Simulation summary

## melt-quenched amorphous InGaZnO$_4$ (quench rate 3 K/ps), O atom (bonded to 3 Ga at 1.83 to 1.99 Å), pristine, quenched model 8
HSE06 on r2SCAN geometries results
remark: such values missed their lab check; a learned potential made the glass
¹⁷O quadrupolar coupling constant C_Q: 5.65 MHz